Simulation summary

- AsBaO6Sb [P312, no. 149]: r2SCAN (remark: signs depend on the cell's orientation) NLO coefficient d22 1.18 pm/V
- YSc(AsO4)2 [I-4m2]: r2SCAN (remark: signs depend on the cell's orientation) NLO coefficient d31 -1.23 pm/V
- O5Sc2Zn2 [R3m, no. 160]: r2SCAN (remark: signs depend on the cell's orientation) NLO coefficient d22 -3.87 pm/V, NLO coefficient d33 -0.68 pm/V, NLO coefficient d31 0.16 pm/V
- MgSSeZn [P3m1, no. 156]: r2SCAN (remark: signs depend on the cell's orientation) NLO coefficient d22 -5.63 pm/V, NLO coefficient d33 3.81 pm/V, NLO coefficient d31 -3.14 pm/V
- FIrS [P3m1, no. 156]: r2SCAN (remark: signs depend on the cell's orientation) NLO coefficient d22 48.0 pm/V, NLO coefficient d33 -30.6 pm/V, NLO coefficient d31 20.6 pm/V
- Zn3Al2S6 [R3]: r2SCAN (remark: signs depend on the cell's orientation) NLO coefficient d33 4.59 pm/V, NLO coefficient d31 -3.34 pm/V, NLO coefficient d11 -1.21 pm/V, NLO coefficient d22 -0.14 pm/V
- AsHgP [R3m, no. 160]: r2SCAN (remark: signs depend on the cell's orientation) NLO coefficient d22 -108 pm/V, NLO coefficient d33 -64.5 pm/V, NLO coefficient d31 55.1 pm/V
- Ga2Se3TeZn [P1, no. 1]: r2SCAN (remark: signs depend on the cell's orientation) NLO coefficient d14 -47.9 pm/V, NLO coefficient d32 -11.7 pm/V, NLO coefficient d11 -8.18 pm/V, NLO coefficient d23 7.09 pm/V, NLO coefficient d13 -6.23 pm/V, NLO coefficient d12 3.98 pm/V